When interstitial Br (Br_i) diffusion in trimolybdenum silicide (No. 223) (highest saddle point along the three-dimensional migration path, Br adjacent to 3 Mo and 2 Si) is calculated with r²SCAN (remark: rough, from a coarse k-mesh), the relaxation volume is 26.2 Å³.

We ran LAK ΔSCF on r2SCAN geometries on an O atom (of a hydroxyl; neighbours Ga at 1.92 Å (which has 4 O), Zn at 1.98 Å (4 O); H at 0.980 Å; 0.98 Å from the defect) at interstitial H (charge -1; as a hydroxyl; nearest metals Zn at 2.4 Å, Ga at 2.4 Å, Ga at 2.6 Å, Ga at 2.8 Å and Zn at 3.1 Å) in amorphous In-Ga-Zn oxide (In:Ga:Zn = 1:3:6) (remark: a learned potential made the glass; metals trap two of the electrons, and in HSE06 such forms are almost never as stable as charge +1; without the cell's charged background, about 0.2 eV higher per unit of positive charge) and found that its core-level O 1s binding-energy shift (relative to its element's mean in the defect-free film) is 1.62 eV.

We ran HSE06 on the complex formed by a Si-for-Zn substitution and a Cu-for-Zn substitution (Si_Zn–Cu_Zn) in wurtzite zinc monoxide (No. 186) (charge +2, spin 1/2, about C1 symmetry, nucleus: O with 1 Cu at 1.89 Å and 3 Zn at 1.95 to 2.03 Å, 1.89 Å from the atom with the most spin) and found that its net p spin on the atom (in its PAW sphere) is 0.050 electrons.

We ran r2SCAN+rVV10 on vacancy-compensated Al-doped zinc-blende Zn0.67Mg0.33O (Al on 8.33% and vacancies on 4.17% of cation sites) (unstressed, disorder represented by a single Zn26Mg16Al4O48 quasirandom cell) (remark: not checked against measurements) and found that its lattice constant a is 4.521 Å.

When the band of the bend of OH bonded to Hf and Si (the lower in wavenumber of 2 such; one mode per cell) at the reacting site before the step Hf-O-H* + GaMe3 → Hf-O-GaMe2* + CH4 (earlier: HfCl4 binds at O-H and loses Cl as HCl, then H2O replaces the grafted group's Cl with OH, releasing HCl (three times)) on α-cristobalite SiO2(101) with a single-silanol density of 4.9 nm⁻² (1.6 nm² per periodic cell) is calculated with GGA-PBEsol (remark: not checked against measurements; less sure, as it couples to atoms that were held), the infrared intensity (per cell, field normal to the surface) is 24 km/mol.

When a surface O atom (bonded to 3 In, and to Zr of the adsorbate; 0.2 Å below the adsorbate-free surface's top heavy atom; one of 3 alike) beside reacted ZrCl4 (split into Cl3Zr (on In and O) and Cl (on In)) on bixbyite In2O3 exposing an adsorbate-free (111) plane (coverage 0.56 × 10¹⁴ cm⁻²) is calculated with r2SCAN+rVV10 (remark: other products may be lower), the shortest bond length O-In is 2.23 Å, the longest bond length O-In is 2.48 Å and the bond length O-Zr (to the adsorbate) is 2.04 Å.

When the dissociation of adsorbed HCOOH into adsorbed COOH and H on PF3-precovered Rh(111) (3.0 PF3 per nm²) (slab cell with a surface area of 1.01 nm²) is calculated with harmonic transition-state theory on RPBE//rev-vdW-DF2, the log10 of the forward rate constant in s⁻¹ (200 °C) is 6.9, the log10 of the forward rate constant in s⁻¹ (300 °C) is 7.9, the log10 of the forward rate constant in s⁻¹ (400 °C) is 8.6 and the log10 of the backward rate constant in s⁻¹ (300 °C, per site at unit coverages) is 3.9.

We ran DD-PBE0 on HSE06 geometries on the complex formed by a Si antisite on the C site and a F-for-C substitution (Si_C–F_C) in 4H-carborundum (4H polytype, charge 0, spin 1/2, on the quasi-cubic site of C and the quasi-cubic site of C, about C1 symmetry, nucleus: Si with 2 C at 1.88 to 1.91 Å and 2 Si at 2.21 to 2.45 Å, 3.21 Å from the atom with the most spin) and found that its net spin on the atom (in its Voronoi cell) is 0.064 electrons.

We ran TASK on r2SCAN geometries on boron-doped R3m InGaZnO4 with a dopant concentration of 1.4×10²¹ cm⁻³ (11.1% of the indium sites) (non-SOC calculation, crystal with distinct Ga and Zn layers, ordered array of charge-neutral dopants, local symmetry C_s, undoped lattice constants from r2SCAN) (remark: not checked against measurements; another form is close in energy, and other methods may prefer it) and found that its dopant scattering potential for electrons (rms matrix element times cell volume, between states 0.73 Å⁻¹ apart and 1.51 eV from the band edge) is 85 eV Å³.

We ran DD-PBE0 on HSE06 geometries on a Hg-for-Sn substitution (Hg_Sn) in rutile tin(IV) oxide (No. 136) (charge 0, spin 1, about D2h symmetry, nucleus: Sn with 6 O at 2.06 to 2.07 Å, 5.73 Å from the atom with the most spin, mean of 8 alike) and found that its net spin on the atom (in its Voronoi cell) is 0.000 electrons.

When B4 Al0.75Sc0.25N with 4.17% P occupancy of the anion site (fully relaxed, one Al36Sc12P2N46 SQS, lowest unconstrained polarization switching pathway found for 48 f.u.) is calculated with HSE06 on r2SCAN+rVV10 geometries (remark: not checked against measurements), the switching barrier is 74.7 meV per formula unit.

We ran LAK ΔSCF on r2SCAN geometries on an O atom (neighbours Ga at 1.85 Å (which has 4 O), Ga at 1.89 Å (4 O), Ga at 1.98 Å (3 O); 3.07 Å from the defect) at an O vacancy (charge 0; the missing O was bonded to 1 Ga and 3 Zn; nearest metals Zn at 1.6 Å, Ga at 1.6 Å, Zn at 1.8 Å, Ga at 3.0 Å and Zn at 3.0 Å) in amorphous Ga-Zn oxide (Ga:Zn = 1:1) (remark: not checked against measurements; a learned potential made the glass) and found that its core-level O 1s binding-energy shift (relative to its element's mean in the defect-free film) is 0.37 eV.

We ran RPBE//rev-vdW-DF2 on the dissociation of adsorbed CH3CH2OH into adsorbed CH2CH2OH and H on CH2CHCH2-precovered Mo(110) (2.7 CH2CHCH2 per nm²) (slab cell with a surface area of 1.12 nm²) (remark: any barrier to entering the layer is left out) and found that its energy of the transition state relative to the gas-phase reactant is 1.18 eV.

We ran PBE0-D3(BJ)//ωB97X-D3(BJ) on the gas-phase protolysis Ir(EtCp)(CO)2 + HCOOH → Ir(HCOO)(CO)2 + EtCpH (EtCpH: 1-ethylcyclopentadiene) (remark: the same calculation in ωB97M-V missed its lab check on activation energies; part of the path wasn't followed, so the barrier may be higher) and found that its activation enthalpy at 298 K (from separated reactants, singlet path) is 81.7 kJ/mol.

When a surface O atom (bonded to 3 Cu, and to Si of the adsorbate; 0.1 Å above the adsorbate-free surface's top heavy atom) beside reacted SiH2I2 (split into H2ISi (on Cu and O) and I (on Cu)) on clean (111)-oriented Cu2O surface (coverage 0.81 × 10¹⁴ cm⁻²) is calculated with r2SCAN on r2SCAN+rVV10 geometries (remark: another termination may be more stable; the surface is metastable, as it has a lower form; includes a rearrangement of the slab; other products may be lower), the Bader charge of O (ground state) is -1.44 e and the Bader charge of O (with the core hole, counting its charge) is -0.91 e.

We ran a mean-field microkinetic model on r2SCAN+rVV10//rev-vdW-DF2 (worse than guessing on published processes) on the thermal ALD recipe for Ir on Ir(211) (Ir(acac)3 dose, purge, H2O dose, purge) (doses: 10 Pa for 2 s then 100 Pa for 10 s, with 5 s purges, acac: acetylacetonate) (remark: this model missed its lab check; every site acts as a step edge in the model; the model has no sink for the precursor's carbon, so any that stays limits growth; self-limited growth, with solid C favoured) and found that its net Ir growth per cycle (200 °C) is 0.19 atoms/nm².

We ran LAK on r2SCAN geometries on an H atom (of a hydroxyl; nearest O at 0.975 and 2.03 Å; its O has Zn at 2.20 Å (which has 5 O), In at 2.25 Å (6 O), In at 2.32 Å (5 O), In at 2.46 Å (6 O)) at interstitial H (charge +1; as a hydroxyl; nearest metals Zn at 2.6 Å, In at 2.6 Å, In at 2.7 Å, In at 2.7 Å and In at 2.8 Å) in amorphous oxide with a metal composition of In:Ga:Zn = 5:1:3 (remark: such values missed their lab check, which had only other elements; a learned potential made the glass) and found that its quadrupole coupling C_Q of ²H is 0.263 MHz and its field-gradient asymmetry η is 0.01.

We ran ωB97X-D3(BJ) on the gas-phase protolysis Cu(hfac)(vtms) + HI → Cu(vtms)I + Hhfac (Hhfac: hexafluoroacetylacetone (enol), hfac: hexafluoroacetylacetonate, vtms: vinyltrimethylsilane, SiC5H12) and found that its reaction entropy at 298 K and 1 bar is 48.3 J/(mol K) and its zero-point contribution to the reaction enthalpy is 14.8 kJ/mol.

When an O atom (neighbours Ga at 1.97 Å (which has 5 O), In at 2.24 Å (4 O), In at 2.24 Å (6 O), In at 2.28 Å (5 O); 2.61 Å from the defect) at an O vacancy (charge 0; the missing O was bonded to 3 In and 1 Ga; nearest metals In at 1.7 Å, In at 2.0 Å, Ga at 2.4 Å, In at 2.7 Å and In at 3.6 Å) in a-In-Ga-O (cation ratio In:Ga = 3:1) (broadening of 1 eV, energy axis shifted so the ZnO peak matches experiment) is calculated with r2SCAN with half a core hole (remark: such values missed their lab check; a learned potential made the glass), the onset of the O K-edge absorption (where the cross-section reaches 0.25 Mb) is 531.57 eV, the centroid of the O K-edge absorption (over 528 to 548 eV) is 538.33 eV, the peak energy of the O K-edge absorption (1st of 3 peaks) is 533.7 eV, the peak energy of the O K-edge absorption (2nd of 3 peaks) is 539.8 eV and the peak energy of the O K-edge absorption (3rd of 3 peaks) is 542.3 eV.

We ran r²SCAN on an O atom (bonded to 5 Zn; 2.76 Å from the defect) at an O vacancy (charge +2; the missing O was bonded to 1 In and 3 Zn; nearest metals Zn at 1.9 Å, Zn at 2.3 Å, In at 2.3 Å, Zn at 2.6 Å and Zn at 2.9 Å) in a-In-Zn-O (cation ratio In:Zn = 1:2) (remark: not checked against measurements; a learned potential made the glass; without the cell's charged background, about 0.2 eV higher per unit of positive charge; with the core hole its sign may differ) and found that its initial-state O 1s binding-energy shift (relative to its element's mean in the defect-free film) is 0.18 eV and its initial-state O 1s binding-energy shift (relative to the same atom without the defect) is -0.38 eV.

We ran ωB97X-D3(BJ) on the product complex of the gas-phase ligand exchange Rh(hfac)(CO)2 + Zn(C2H5)2 → Rh(C2H5)(CO)2 + Zn(C2H5)(hfac) (singlet; hfac: hexafluoroacetylacetonate) and found that its Rh-O distance (bond that the reaction breaks) is 3.88 Å, its Rh-O Mayer bond order (bond that the reaction breaks) is 0.00, its Zn-C distance (bond that the reaction breaks) is 2.62 Å, its Zn-C Mayer bond order (bond that the reaction breaks) is 0.21, its Rh-C distance (bond that the reaction forms) is 2.12 Å and its Rh-C Mayer bond order (bond that the reaction forms) is 0.73.

We ran r2SCAN + transition-state theory with a kT/h prefactor on a regular As-As bond near the interface of Al2O3 on As-terminated In0.5Ga0.5As(001) (1.2 Å into the In0.5Ga0.5As from interface 1, the upper As-terminated (001) face of In0.5Ga0.5As against Al2O3, total charge 0, reaction: among the atoms of As-As + NH3, a step that breaks As-Al, O-Al and N-H and forms As-H) (remark: one path at one site in one model; a more direct path may be much lower; the products have a lower arrangement; not checked against measurements) and found that its log10 of the zero-point-corrected reverse rate per second (at 125 °C) is 1.1 and its log10 of the zero-point-corrected reverse rate per second (at 400 °C) is 6.1.

When the complex formed by a W-for-In substitution and a Li-for-Zn substitution (W_In–Li_Zn) in indium gallium zinc oxide (No. 10) (Ga and Zn ordered in rows, charge +1, spin 1/2, on the In site with 6 O at a mean 2.19 Å, about C1 symmetry, nucleus: Zn with 4 O at 1.94 to 2.06 Å, 3.51 Å from the atom with the most spin) is calculated with DD-PBE0 on HSE06 geometries (remark: sensitive to the k-mesh; the isotropic part lacks core polarization), the isotropic ⁶⁷Zn hyperfine coupling a is 4.39 MHz and the axial ⁶⁷Zn hyperfine coupling b (A∥ = a + 2b) is 0.29 MHz.

We ran HSE06 on a C-for-O substitution (C_O) in hafnium zirconate (No. 7) (O site, CN = 2 Hf + 2 Zr, ⟨d⟩ = 2.19 Å, M = 0 μB (q = +2) and 1 μB (q = +1), metastable geometry for q = +1) (remark: it has rearranged away from the named sites; one charge is never the lowest (negative U); such energies were too low in their lab check) and found that its vertical emission energy if radiative (electron capture at charge +2) is 0.23 eV and its vertical photoionization energy (electron release from charge +1) is 2.32 eV.